Computed values

According to r²SCAN+D3(BJ)-ATM, Au-site Ge (Ge_Au) in fluorite-type AuIn₂ (substituted fraction x = 1/8) has a density of states N(E) averaged over approximately EF ± 0.4 eV of 0.325 states/eV per atom.

According to HSE06 hybrid DFT, a neutral Mn vacancy in Sr2MnGaO5 (space group Ima2) (36-atom cell) has a density of states N(E) averaged over approximately EF ± 0.4 eV of 0.007 states/eV per atom, a total spin magnetic moment of the cell of 9 Bohr magnetons and a maximum atom-resolved spin moment of 2.729 Bohr magnetons.

According to HISS, Rh-site Au (Au_Rh) in NbRhAs₂ (space group Pnma, #62) (substituted fraction x = 1/8) has a density of states N(E) averaged over approximately EF ± 0.4 eV of 0.265 states/eV per atom.

At the DFT (PBEsol) level, Co-site Mg (Mg_Co) (12-fold site) in gamma′-tetracobalt nitride (x_Mg = 12.5%) shows a density of states N(E) averaged over approximately EF ± 0.4 eV of 0.944 states/eV per atom, a DOS spin polarization near EF of -48.55 %, a total spin magnetic moment of the cell of 9.196 Bohr magnetons and a maximum atom-resolved spin moment of 1.946 Bohr magnetons.